Computed values

ordered Y₃Sc₀.₅Al₀.₅N₄ [P2/m, monoclinic], neutral Y monovacancy (site 1 of 4), pure-element reservoirs, 32-atom supercell; DFT-PBEsol (remark: doubtful); formation energy E_f 8.9 eV
V₂RhC (vanadium rhodium carbide) [P6₃/mmc, hexagonal], neutral Rh monovacancy, pure-element reservoirs, 32-atom supercell; DFT (r2SCAN); formation energy E_f 2.9 eV
Ti4Pd5Zn [P4/mmm], neutral Ti vacancy (site 2 of 2), 40-atom cell, from the pure elements; PET-MAD-S 1.6 (machine-learned potential); formation energy E_f 1.8 eV
Hf2Zr2S5Te3 [P1], neutral Te-on-S antisite (site 4 of 5), 24-atom cell, from the pure elements; rVV10 (remark: doubtful: it relaxed to a cell whose proportions differ from the given one's by over 8%); formation energy E_f 1.5 eV
ordered PtSe₁.₆Te₀.₄ [P3̄m1, trigonal], neutral Pt monovacancy (site 2 of 3), pure-element reservoirs, 45-atom supercell; TM (remark: doubtful: it includes the strain energy of another functional's geometry); formation energy E_f 1.7 eV
Ga₂AlN₃ (gallium aluminum nitride) [P4̄m2, tetragonal], neutral interstitial H, pure-element reservoirs, 48-atom supercell; DFT (r2SCAN); formation energy E_f 3.5 eV
ordered Sn₀.₃Ge₀.₁Si₀.₆ [Cm, monoclinic], neutral Si monovacancy (site 2 of 6), pure-element reservoirs, 30-atom supercell; SCAN+rVV10 (remark: doubtful: it includes the strain energy of another functional's geometry); formation energy E_f 1.7 eV
Ba₂HfSe₄ (barium hafnium selenide) [P2₁/m, monoclinic], neutral interstitial Li, pure-element reservoirs, 28-atom supercell; hybrid DFT (HSE06) (remark: doubtful: it includes the strain energy of another functional's geometry); formation energy E_f -0.1 eV
ordered MoVS₃.₅Te₀.₅ [P3m1, trigonal], neutral S monovacancy (site 6 of 7), pure-element reservoirs, 36-atom supercell; HSE06+D3(BJ) (remark: doubtful: it includes the strain energy of another functional's geometry); formation energy E_f 1.9 eV
VW7 [P4/mmm], neutral H interstitial, 32-atom cell, V-rich; optB88-vdW (remark: doubtful: it includes the strain energy of another functional's geometry); formation energy E_f 0.6 eV
Ti₃TaGe₂Si₆ [C222, orthorhombic], neutral Ti monovacancy (next to 4 Ge and 6 Si), pure-element reservoirs, 48-atom supercell; PET-MAD-S 1.6 (machine-learned potential); formation energy E_f 3.7 eV
ordered In₀.₅Ga₂.₅N₂As [Cm, monoclinic], neutral antisite N on the As sublattice (next to 3 Ga and 1 In), pure-element reservoirs, 36-atom supercell; DFT (r2SCAN); formation energy E_f -0.7 eV